* Ba3Pt4As4 (Immm): r²SCAN, intrinsic part, bands filled at 300 K SHC for spin along the spin-current direction (r2SCAN) 188 ħ/e S/cm, spin-Hall conductivity (SHC) at the r²SCAN level 116 ħ/e S/cm
* rhombohedral Ag4Au2Pd4Po4Te7 (R-3m): r²SCAN, intrinsic part, bands filled at 300 K SHC for spin along the spin-current direction (r2SCAN) 359 ħ/e S/cm, spin-Hall conductivity (SHC) at the r²SCAN level 719 ħ/e S/cm
* orthorhombic Te5Ti (Cmcm): r²SCAN, intrinsic part, bands filled at 300 K SHC for spin along the spin-current direction (r2SCAN) 107 ħ/e S/cm, spin-Hall conductivity (SHC) at the r²SCAN level 80 ħ/e S/cm
* Ta4CoSi (P4/nbm): r²SCAN, intrinsic part, bands filled at 300 K (remark: without its moments) SHC for spin along the spin-current direction (r2SCAN) 170 ħ/e S/cm, spin-Hall conductivity (SHC) at the r²SCAN level -323 ħ/e S/cm
* orthorhombic BTa2 (Fddd): r²SCAN, intrinsic part, bands filled at 300 K SHC for spin along the spin-current direction (r2SCAN) 98 ħ/e S/cm, spin-Hall conductivity (SHC) at the r²SCAN level -734 ħ/e S/cm